Calculated properties

NaMgAs (P4/nmm), (001) surface, ending in Na over As by DFT-r2SCAN → outer atoms move out from slab middle (Na) -0.13 Å